FeNiCo₆Al₄ (Pmmm), superlattice with a 1 + 1 repeat by PBEsol → average distance from Ni to its 8 nearest neighbors 2.411 angstrom
Pd₂NiPtSi₂ (P2₁/m), superlattice with a 2 + 2 repeat by r²SCAN → average distance from Ni to its 8 nearest neighbors 2.444 angstrom, average distance from Pt to its 8 nearest neighbors 2.533 angstrom